Computed values

Compound; Symmetry; System; Theory; Result
trigonal GaAl₅N₃As₃; P3m1, No. 156; -; GGA-PBEsol; bulk modulus B_0 104 GPa
rhombohedral LiScAlBiO₆; R3, No. 146; -1.5% strain applied along the [1-100] axis; GGA-PBEsol; ε(0) 15